According to DFT (r2SCAN), CaCu2SiSe4 [I222] has a D_calc of 4.79 g/cm³, an energy above the lowest-energy combination of other phases of 85 meV/atom and a crystal binding energy relative to isolated atoms of 3.86 eV per atom.